First-principles data

1. 4-atom gold cluster on oxygen-covered W(110) (1/2 monolayer, three-fold hollows, 2×1), lowest-energy structure found, unreacted with the surface: RPBE (remark: the same calculation in r2SCAN+rVV10 missed its lab check; a larger cell may hold a lower, longer shape; a cluster changed between flat and heaped in this method; the flat form isn't level) average adatom–adatom binding energy per atom of the cluster, isolated-adatom reference (positive = attractive) 0.01 eV, dissociation energy for loss of one atom as an isolated adatom -0.16 eV, per-atom energy with the bulk metal as zero 0.07 eV, Eb = (E_slab + n E_atom − E_cluster/slab)/n 2.38 eV, energy to split into supported clusters of 2 and 2 atoms -0.07 eV
2. a 2-atom Ta cluster on monolayer MoTe2, lowest form found, unreacted with the surface: HSE06+D3(BJ)//r2SCAN+rVV10 (remark: the same calculation in r2SCAN+rVV10 missed its lab check; rests on an intact structure that is metastable against reacting with the surface) average adatom–adatom binding energy per atom of the cluster, isolated-adatom reference (positive = attractive) 1.11 eV, dissociation energy for loss of one atom as an isolated adatom 2.22 eV
3. a 2-atom Rh cluster on bare RuO2(110), lowest form found, unreacted with the surface: RPBE (remark: the same calculation in r2SCAN+rVV10 missed its lab check; the intact adatom is only metastable; the slab's magnetism may be an artefact) average adatom–adatom binding energy per atom of the cluster, isolated-adatom reference (positive = attractive) 0.46 eV, dissociation energy for loss of one atom as an isolated adatom 0.91 eV
4. cluster of 5 Mn atoms on α-cristobalite SiO2(101) with 4.9 surface F per nm², lowest-energy structure found, unreacted with the surface: r2SCAN+rVV10 (remark: this method missed its lab check; a much lower form may have been missed; rests on an intact structure that is metastable against reacting with the surface; the flat form may be barely stable, or a saddle; the flat form isn't level) average adatom–adatom binding energy per atom of the cluster, isolated-adatom reference (positive = attractive) 1.29 eV, dissociation energy for loss of one atom as an isolated adatom 2.28 eV, Eb = (E_slab + n E_atom − E_cluster/slab)/n 1.44 eV, energy to split into supported clusters of 3 and 2 atoms 2.81 eV
5. Bi4 adsorbed on single-layer 1T-PtSe2, lowest-energy structure found, unreacted with the surface: PBEsol (remark: the same calculation in r2SCAN+rVV10 missed its lab check) average adatom–adatom binding energy per atom of the cluster, isolated-adatom reference (positive = attractive) 1.65 eV, dissociation energy for loss of one atom as an isolated adatom 2.60 eV, Eb = (E_slab + n E_atom − E_cluster/slab)/n 2.53 eV, energy to split into supported clusters of 2 and 2 atoms 2.62 eV
6. a 2-atom Au cluster on monolayer MoSe2, lowest form found, unreacted with the surface: HSE06+D3(BJ)//r2SCAN+rVV10 (remark: the same calculation in r2SCAN+rVV10 missed its lab check) average adatom–adatom binding energy per atom of the cluster, isolated-adatom reference (positive = attractive) 0.82 eV, dissociation energy for loss of one atom as an isolated adatom 1.63 eV, Eb = (E_slab + n E_atom − E_cluster/slab)/n 1.84 eV
7. a 2-atom W cluster on Si(100)-(2×1), with one H on each dimer atom, lowest form found, including any reaction with the surface: PBEsol (remark: the same calculation in r2SCAN+rVV10 missed its lab check; an atom lies within the surface; includes the cost of raising sunken adatoms to the surface; it reacts with the surface, and a lower structure may well be missing) average adatom–adatom binding energy per atom of the cluster, isolated-adatom reference (positive = attractive) 0.26 eV
8. 2-atom W nanocluster on adsorbate-free beta-Si3N4(0001), lowest-energy structure found, unreacted with the surface: r2SCAN+rVV10 (remark: this method missed its lab check; the intact adatom is only metastable; rests on an intact structure that is metastable against reacting with the surface; the surface is metastable, as it has a lower form; the flat form isn't level) average adatom–adatom binding energy per atom of the cluster, isolated-adatom reference (positive = attractive) 0.00 eV, dissociation energy for loss of one atom as an isolated adatom 0.01 eV
9. a 6-atom Zn cluster on TiN(111), with a full layer of O in the places of the next N, lowest form found, unreacted with the surface: RPBE (remark: the same calculation in r2SCAN+rVV10 missed its lab check; a larger cell may hold a lower, longer shape; an idealized termination) average adatom–adatom binding energy per atom of the cluster, isolated-adatom reference (positive = attractive) 0.27 eV, dissociation energy for loss of one atom as an isolated adatom 0.30 eV, per-atom energy with the bulk metal as zero 0.46 eV, Eb = (E_slab + n E_atom − E_cluster/slab)/n 0.28 eV, energy to split into supported clusters of 4 and 2 atoms 0.49 eV, energy to split into supported clusters of 3 and 3 atoms 0.34 eV
10. adsorbed magnesium cluster of 2 atoms on clean MgO(100), lowest-energy structure found, unreacted with the surface: PBEsol (remark: the same calculation in r2SCAN+rVV10 missed its lab check) average adatom–adatom binding energy per atom of the cluster, isolated-adatom reference (positive = attractive) 0.05 eV, dissociation energy for loss of one atom as an isolated adatom 0.09 eV, per-atom energy with the bulk metal as zero 1.20 eV, Eb = (E_slab + n E_atom − E_cluster/slab)/n 0.51 eV
11. a 3-atom W cluster on bare RuAl(110), lowest form found, unreacted with the surface: PBEsol (remark: the same calculation in r2SCAN+rVV10 missed its lab check) average adatom–adatom binding energy per atom of the cluster, isolated-adatom reference (positive = attractive) 0.15 eV, dissociation energy for loss of one atom as an isolated adatom 0.22 eV, per-atom energy with the bulk metal as zero 1.80 eV, Eb = (E_slab + n E_atom − E_cluster/slab)/n 7.34 eV
12. cluster of 6 Re atoms on Pt(111), lowest-energy structure found, unreacted with the surface: RPBE (remark: the same calculation in r2SCAN+rVV10 missed its lab check) average adatom–adatom binding energy per atom of the cluster, isolated-adatom reference (positive = attractive) 1.12 eV, dissociation energy for loss of one atom as an isolated adatom 1.21 eV, per-atom energy with the bulk metal as zero 1.41 eV, Eb = (E_slab + n E_atom − E_cluster/slab)/n 5.64 eV, energy to split into supported clusters of 4 and 2 atoms 2.09 eV, energy to split into supported clusters of 3 and 3 atoms 2.24 eV